Computed values

Crystal & Symmetry & Case & Method & Remark & Result \\
\hline
diamond-cubic Ge & #227 & substitutional manganese, total magnetic moment 3 μB for q = 0 and 4 μB for q = -1 & DD-r²SCAN & may be a broken-symmetry spin state; depends on the cell's size; such values missed their lab check & emission width at 0 K (electron capture at charge 0) 0.05 eV; emission width at 0 K (hole capture at charge -1) 0.04 eV \\
product complex of the vapor-phase ligand redistribution MoOCl4 + AlI3 → MoOCl3I + AlClI2 & - & spin multiplicity 1 & PBE0-D3(BJ)//ωB97X-D3(BJ) & not checked against measurements & enthalpy at 298 K relative to the separated reactants -99.6 kJ/mol \\
alpha-Al2O3 & R-3c & Ge on Al's site next to interstitial O, charge -3, atom: O with 4 Al at 1.88 to 1.92 Å and 4 O at 2.12 to 2.44 Å, part of the defect & HSE06 ΔSCF on r²SCAN geometries & such values missed their lab check & core-level O 1s binding-energy shift (relative to the perfect crystal) -2.47 eV \\
MoF adsorbed on Mo/Si-terminated tetragonal MoSi2(110) & - & - & rev-vdW-DF2 & this method missed its lab check & formation energy (against Mo(s), HF(g) and H2(g)) 0.03 eV \\
gas-phase dissociation Hf(OMe)4(OH2) → Hf(OMe)3(OH2) + OCH3 & - & - & ωB97M-V//ωB97X-D3(BJ) & not checked against measurements & bond dissociation energy at 0 K 5.15 eV \\
monoclinic ZrO2 & P21/c & W on Zr's site, net spin 1 μB at charge +1 and 2 μB at charge 0 & HISS & the host also self-traps holes; from an extrapolated curve; such barriers missed their lab check, and real ones can be far lower & classical capture barrier from the configuration-coordinate curves (hole capture at charge 0) 2.49 eV \\
zinc-blende ZnSe & F-43m & Ni on Zn's site, net spin 2 μB at charge 0 and 1 μB at charge -1 & HISS & such values missed their lab check & vertical emission energy if radiative (electron capture at charge 0) 0.68 eV; vertical photoionization energy (electron release from charge -1) 1.11 eV; vertical emission energy if radiative (hole capture at charge -1) 1.75 eV; vertical photoionization energy (hole release from charge 0) 2.18 eV \\
wurtzite ZnO & P63mc & vanadium (V, which isn't a vacancy) on Zn's site, charge +2, spin 1/2, about Cs symmetry, nucleus: O with 1 V at 1.80 Å and 3 Zn at 2.10 to 2.17 Å, 1.8 Å from the atom with the most spin & HSE & - & isotropic ¹⁷O hyperfine coupling a 3.52 MHz; axial ¹⁷O hyperfine coupling b (A∥ = a + 2b) -5.30 MHz; quadrupole coupling eQVzz/h of ¹⁷O 0.85 MHz; field-gradient asymmetry η 0.47; net spin on the atom (in its Voronoi cell) 0.002 electrons; net s spin on the atom (in its PAW sphere) -0.001 electrons \\
gas-phase reaction MoCl5 + Si(NH2)4 → Mo(NHSi(NH2)3)Cl4 + HCl & - & second reactant: a molecular model of an amino group; surface modeled: silicon nitride & ωB97M-V//ωB97X-D3(BJ) (ωB97X-V for some structures) & another of the model's groups binds in the highest saddle, which may lie too low & Eckart tunneling factor at the highest transition state (100 °C) 1; Eckart tunneling factor at the highest transition state (200 °C) 1; Eckart tunneling factor at the highest transition state (300 °C) 1; Eckart tunneling factor at the highest transition state (400 °C) 1 \\
reaction CO* → C* + O* on Sc/Si-terminated ScSi(010) (axes c < a < b) & - & - & rev-vdW-DF2 & not checked against measurements; the program warned about an electronic state & reaction energy (each species adsorbed separately) -0.41 eV \\
substitutional Mo atom in the top layer of Rh(110) & - & - & BEEF-vdW on rescaled rev-vdW-DF2 geometries & the same calculation in rev-vdW-DF2 missed its lab check on pure metals & substitution energy (Mo taken from solid Mo, Rh returned to solid Rh) -0.39 eV; segregation energy (from the like site 5.2 Å deep, negative if this site is favored) 0.58 eV \\
aqueous cleavage of the Si-N bond of Si(NH2)-NH at a corner of the cage Si4(NH)6, whose other corners bear H (a cluster model of silicon nitride) by acid hydrolysis with H3O⁺ & - & 3 added explicit waters, c(etchant) = 1 mol/L, direct no-adduct path instead of the lowest path located & PBE0-D3(BJ)/SMD//B3LYP-D4 & this method missed its lab check; ωB97M-V's Si-N barriers are far below those from measured etch rates & Gibbs energy barrier at 25 °C (largest rise from the reactants or any minimum reached first) 28.0 kJ/mol \\
bare ruthenium(0001) & - & reaction Hf(NMe2)4 → Hf(NMe2)3* + NMe2* (Hf(NMe2)4 = tetrakis(dimethylamido)hafnium) at a full inhibitor layer of bis(dimethylamino)dimethylsilane (bound by SiMe2(NMe2)2 → SiC6H17N2* + ½ H2; 1.9 per nm²), supercell area of 1.57 nm² & optB88-vdW//r²SCAN+rVV10 & not checked against measurements; from a constrained structure, not a true saddle; the inhibitors move aside, over an unknown barrier & transition-state energy (relative to the separated reactants) 1.74 eV; activation barrier (from the adsorbed state) 2.62 eV; shift of the transition-state energy by the inhibitor (inhibited less uninhibited surface, each at its best site) 4.30 eV \\
clean NiSi(010) surface (indexed in Pnma with b as the shortest axis) & - & O atom (in O3Ru; bonded to Ru, and to 2 Ni of the surface) of reacted RuO4 (split into O3Ru (on Ni and Si) and O (on Si)), areal coverage of 0.89 per square nanometer & PBEsol ΔSCF on r²SCAN+rVV10 geometries & not checked against measurements; the thin slab distorts; the surface is metastable, as it has a lower form; other products may be lower & core-level O 1s binding-energy shift (relative to O bonded to Ru in gaseous RuO4, after adding the adsorbate-free surface's work function) -4.67 eV \\
anatase cell of 8 TiO2 units with calcium replacing 1 of the titanium atoms and 2 H in the interstices & - & stress-free P1 structure, lowest-energy arrangement identified, parent anatase axes, a ≤ b & DFT-LDA & not checked against measurements & lattice constant a 3.679 Å; lattice constant b 3.756 Å; lattice constant c 10.174 Å; volume per formula unit 35.15 Å³; largest deviation of a cell angle from 90° 0.6 degrees \\
dissociative attachment process e + NiCl(OH) → Cl⁻ + Ni(OH) in the gas phase & - & - & CCSD(T)//ωB97X-D3(BJ) & not checked against measurements; spin-contaminated & thermochemical threshold energy at 0 K 0.76 eV \\
reaction 3 Mo(CO)6(g) + SiH4(g) → Mo3Si(s) + 18 CO(g) + 2 H2(g) & - & - & r²SCAN+rVV10//rev-vdW-DF2 & this method missed its lab check, putting depositions too far uphill & electronic reaction energy 14.23 eV; reaction free energy with each gas at 1 bar (200 °C) 2.46 eV; reaction free energy with each gas at 1 bar (300 °C) 0.23 eV; reaction free energy with each gas at 1 bar (400 °C) -1.98 eV \\
Mn + Ga system (two neutral atoms in free space) & - & lowest-lying state found, unrestricted orbitals & scalar-relativistic r²SCAN & - & expectation value of S² (2 Å apart) 6.85; expectation value of S² (2.2 Å apart) 6.67 \\
ZrO2 (polar orthorhombic Pca2₁) doped with Ca on 6.25% of the cation sublattice and charge-balanced by vacancies on 3.12% of O sites & - & fully relaxed, single Zr30Ca2O62 SQS & r²SCAN & not checked against measurements; the polar phase is strongly distorted & Hill bulk modulus 201 GPa; Hill shear modulus 86 GPa \\
m-HfO2 & - & palladium incorporated on the hafnium sublattice, total magnetic moment 0 μB for q = 0 and 1 μB for q = -1 & HSE & from an extrapolated curve; such barriers missed their lab check, and real ones can be far lower & classical capture barrier from the configuration-coordinate curves (electron capture at charge 0) 1.02 eV \\
4H-SiC & #186 & cobalt incorporated on the silicon sublattice, Si(h) site, total magnetization 1 μ_B (q = 0) and 2 μ_B (q = -1), metastable structure at q = -1 & HSE06 + one-dimensional multiphonon theory & from an extrapolated curve; other routes probably dominate; such values missed their lab check badly, and real capture can be far faster & direct multiphonon capture cross-section at 300 K (electron capture at charge 0) 6.7e-24 cm²; direct multiphonon capture cross-section at 150 K (electron capture at charge 0) 3.6e-24 cm²; direct multiphonon capture cross-section at 450 K (electron capture at charge 0) 2.3e-23 cm²; direct multiphonon capture coefficient at 300 K (electron capture at charge 0) 1.3e-16 cm³/s; activation energy of the capture cross-section near 300 K (electron capture at charge 0) 0.06 eV; direct multiphonon capture cross-section at 300 K (hole capture at charge -1) 6.1e-18 cm² \\
clean (111) surface of iridium & - & C atom (in CH3Al; bonded to 3 H and Al) of reacted AlHMe2 (split into CH3Al (on Ir), H (on Ir) and CH3 (on Ir)), areal coverage of 0.98 per square nanometer & r²SCAN+rVV10 & other products may be lower & bond length C-H 1.09 Å; bond length C-Al 1.94 Å; height above the adsorbate-free surface's top heavy atom 3.9 Å \\
gaseous SiMe2(OSiMe3)2⁺ & - & doublet, cation of: octamethyltrisiloxane & ωB97X-D3(BJ) & - & zero-point energy 8.327 eV \\
gas-phase reaction Zn(iPr)Cl → ZnHCl + propene & - & - & CCSD(T)//PBE0-D3(BJ) & not checked against measurements & reaction enthalpy at 298 K 96.7 kJ/mol \\